Task: estimate the DFT-r2SCAN result for the lutetium copper sulfide LuCu3S3 (space group R-3).
Answer: density 6.46 g/cm³, energy above competing phases 8 meV/atom and cohesive energy 4.53 eV/atom
When LuCu3S3 (trigonal, P-3) is measured, the density is 6.4 g/cm³ (X-ray density).

Task: estimate the DFT-r2SCAN result for Zr2RhIrSn2 intermetallic (space group P-4m2).
Answer: density 9.28 g/cm³, energy above competing phases 29 meV/atom, cohesive energy 5.88 eV/atom and states at Fermi level 1.58 per eV per atom

Task: estimate the r²SCAN+rVV10 result for BiMnO2Cl (space group Cm).
Answer: density 6.09 g/cm³ and cohesive energy 3.98 eV/atom

Task: estimate the DFT-r2SCAN result for RbPO3 (space group Pnma).
Answer: density 3.09 g/cm³, energy above competing phases 12 meV/atom and cohesive energy 4.97 eV/atom